compound & space group & case & functional & remark & ΔEf [eV atom⁻¹] \\
\hline
gallium aluminum phosphide GaAl5P6 & Cm, #8 & - & revPBE & doubtful: it includes the strain energy of another functional's geometry & -0.6 \\
ordered ScIn0.5Ga0.5Se3 & P-6m2, #187 & - & LDA & - & -0.9 \\
InCuPCl & P-6m2, #187 & - & SevenNet-0 (machine-learned potential) & - & 0.0 \\
TaSiGe2 & P-4m2, #115 & - & PBEsol & - & 0.7 \\
yttrium gold silicide YAu2Si2 & I4/mmm, #139 & - & PBE & - & -0.6 \\
Ag3PS3 & R3c, #161 & - & PET-OMat-S (machine-learned potential) & - & -0.1 \\
Na3LiFe4Se8 & P1 & - & PBE & - & -0.6 \\
titanium platinum nickel silicide TiPt2NiSi4 & Pm, #6 & - & PET-OMat-S (machine-learned potential) & - & -0.5 \\
niobium molybdenum sulfide NbMoS4 & P-6m2, #187 & - & PBE+D3(BJ) & - & -1.1 \\
lithium niobium oxide Li8NbO6 & R-3, #148 & - & PBE & - & -2.0 \\
SbNbP2Cl2 & P-6m2 & - & LDA & - & -0.3 \\
MoSiC2 & P6_3mc, #186 & - & r2SCAN & - & 0.2 \\
cesium platinum fluoride Cs3PtF5 & P4/mbm, #127 & - & PBE & - & -2.2 \\
FeAgS2O8 & C2/m, #12 & - & PBEsol & - & -1.2 \\
ordered SnS0.5Se1.5 & - & nanosheet & PBEsol & doubtful: it includes the strain energy of another functional's geometry & -0.4 \\
ordered GaTe0.5Se0.5 & P-6m2, #187 & P-6m2-ordered, unlike-pair fraction 5% & PET-OMat-S (machine-learned potential) & doubtful: it includes the strain energy of another functional's geometry & -0.4 \\
KLiSbNbO6 & R3, #146 & - & PBE & - & -2.0 \\
SnTe2O6 & Pa-3, #205 & - & SevenNet-l3i5 (machine-learned potential) & - & -1.2 \\
yttrium indium nitride Y2InN3 & C2/m, #12 & - & PET-OMat-S (machine-learned potential) & - & -1.1 \\
MgLaLuS4 & I4mm & - & vdW-DF-C09 & doubtful: it includes the strain energy of another functional's geometry & -1.9 \\
Nb2CN & Imma, #74 & - & LDA & doubtful: it includes the strain energy of another functional's geometry & -1.1 \\
ordered Zr0.25Ti0.75Se2 & Cmmm, #65 & - & PBE & - & -1.0 \\
ordered SrHf0.5Ti0.5O3 & Amm2, #38 & - & PBEsol & - & -3.4 \\
Hf3Mo3Sn2 & R32 & - & r2SCAN & - & -0.1 \\
silver gold nitride AgAu2N & P4/mmm, #123 & - & PBE & doubtful: it includes the strain energy of another functional's geometry & 0.8 \\
RbYAg8 & C2/m & - & PBE & - & 0.0 \\
lanthanum manganese niobium oxide LaMn2NbO6 & Pc, #7 & - & PBE+U & - & -2.9 \\
CsNaMgSe2 & P-4m2 & - & PET-OMat-S+D3(BJ) (machine-learned potential) & - & -0.8 \\
ordered Ta0.5Nb1.5CN & Pm, #6 & - & PBEsol & - & -0.8 \\
GeHfO4 & Cmmm, #65 & - & MACE-MPA-0 (machine-learned potential) & - & -2.7 \\
Nb4CN3 & P-3m1, #164 & - & LDA & doubtful: it includes the strain energy of another functional's geometry & -1.3 \\
ordered TiCl1.5Br1.5 & Pm, #6 & - & PET-OMat-S (machine-learned potential) & doubtful: it includes the strain energy of another functional's geometry & -1.6 \\